Simulation summary

the aqueous conversion of [TeO2(C2H4NO2)2(OH)]⁻ (distorted octahedral, singlet, ligand bound by 2 amine N and 1 carboxyl O) to [TeO2(C2H4NO2)(C2H5NO2)(OH)2]⁻ (octahedral, singlet, ligand bound by 1 amine N and 1 carboxyl O, protonated at amine N) (balanced by liquid water; ligand, in any protonation state: glycinate) was studied in PBE0-D3(BJ)/SMD//B3LYP-D4 with no outer waters (remark: not checked against measurements), where its standard Gibbs energy change at 25 °C equals 9.9 kJ/mol. the aqueous conversion of [Ga(C5H10NO2S)(H2O)4]²⁺ (octahedral, singlet, ligand bound by 1 amine N and 1 carboxyl O) to [Ga(C5H10NO2S)(H2O)3]²⁺ (octahedral, singlet, ligand bound by 1 amine N, 1 carboxyl O and 1 thioether S) (balanced by liquid water; ligand, in any protonation state: L-methioninate) was studied in LC-ωPBE-D3(BJ)/SMD//B3LYP-D4 with no outer waters (remark: not checked against measurements), where its standard Gibbs energy change at 25 °C equals -4.4 kJ/mol. Within r²SCAN-D4/SMD//B3LYP-D4 with no outer waters, the aqueous conversion of [Pb(SO4)2(H2O)3]²⁻ (roughly square pyramidal, singlet, ligand bound by 2 sulfuryl O) to [Pb(SO4)2(H2O)2]²⁻ (seesaw, singlet, ligand bound by 2 sulfuryl O) (balanced by liquid water; ligand, in any protonation state: sulfate) (remark: not checked against measurements) is found to have a standard Gibbs energy change at 25 °C of -13.0 kJ/mol. the aqueous conversion of [Ce(C4H2O4)(H2O)8]⁺ (capped square antiprismatic, doublet, ligand bound by 1 carboxyl O) to [Ce(C4H2O4)(H2O)6]⁺ (square antiprismatic, doublet, ligand bound by 2 carboxyl O) (balanced by liquid water; ligand, in any protonation state: maleate) was studied in LC-ωPBE-D3(BJ)/SMD//B3LYP-D4 with no outer waters (remark: not checked against measurements), where its standard Gibbs energy change at 25 °C equals -24.0 kJ/mol.